Computed values

Calculations on the Sb$_{\mathrm{Bi}}$ defect in monoclinic NbBiBa$_2$O$_6$ (No. 12) (1 in 4) with rev-vdW-DF2 (remark: doubtful: it includes the strain energy of another functional's geometry) yield a ΔE$_{sub}$ of 0.40 eV.